Calculated properties

With DFT (r2SCAN), we obtain for orthorhombic N3NbTi4 (Cmcm) a density ρ of 5.82 g/cc, a cohesive energy per atom of 6.44 eV atom⁻¹ and an electronic density of states at the Fermi level N(E_F) of 0.548 per eV per atom.
Calculations on orthorhombic CaClMnN (Pmmn) with DFT (r2SCAN) yield a mean atomic volume of 17.0 Å3/atom.